Computed values

## MnFeInGa (Pmmm)
LDA results
net magnetization: 1.08 μ_B/atom

## Ga2Co2Ge (P-3m1)
SevenNet-0 (machine-learned potential) results
lowest q = 0 optical phonon frequency ν_opt (minus sign if imaginary): 101.0 1/cm

## MgBaB2O5 (C2)
HSE12s results
bulk elastic modulus: 58 GPa

## Na2Te5 (C2/m)
PBEsol results
lowest q = 0 optical phonon frequency ν_opt (minus sign if imaginary): 17.08 1/cm

## Lu2NO (R-3m)
PBEsol results
bulk elastic modulus: 183 GPa

## chalcopyrite zinc tin nitride, uniaxial strain ∥ [001]: +2%
r2SCAN results
average transverse strain: -0.775 %

## Zn2Cd2S3Se (Amm2)
PBEsol results
remark: doubtful
mean electronic dielectric constant ε_∞: 6.657
n_∞ (orientational average): 2.580

## VCu3S3Se (R3m), uniaxial strain ∥ [11-20]: -0.75%
PBEsol results
static k value: 8.3

## half-Heusler PbAuSc
PBEsol results
longitudinal sound speed in the polycrystalline material: 3.618 km s⁻¹
transverse wave speed c_T in a polycrystalline solid: 1.892 km s⁻¹
Debye temperature from elastic constants: 220.8 K

## magnesium hafnate (C2/m)
WC results
remark: doubtful
direction-averaged hole mass m_h (harmonic mean): 2.160 mₑ

## B20 RhGe (P213)
rMS-RPBEl results
remark: doubtful: the average over energy may be far from the value at the Fermi level itself, and can even change the other way
DOS within ~0.2 eV of E_F: 0.251 states/eV per atom

## Ru4Sr2Si3Ge (Amm2)
HSE06 results
DOS within ~0.2 eV of E_F: 0.142 states/eV per atom